| formula | case | functional | remark | minimum Ga–N bond length [Å] | largest bonded Ga–N distance [Å] | bond length between surface Ga and adsorbate N [Å] |
|---|---|---|---|---|---|---|
| GaN(10-10) (clean surface) | surface Ga atom (bonded to 3 N, and to N of the adsorbate; 0.1 Å below the adsorbate-free surface's top heavy atom) beside reacted NF3 (split into N2 (with N from the slab, on Ga) and 3 × F (on Ga)), coverage = 1.01/nm2 | r²SCAN+rVV10 | other products may be lower | 1.88 | 1.93 | 2.30 |